| compound | space group | case | method | substitution energy [eV] |
|---|---|---|---|---|
| ordered Sn0.25Ge0.75 | P3m1 | substitutional Bi on the Ge site (Bi_Ge) (next to 1 Ge and 3 Sn), 1 in 27 | PET-MAD-S 1.6 (machine-learned potential) | 0.8 |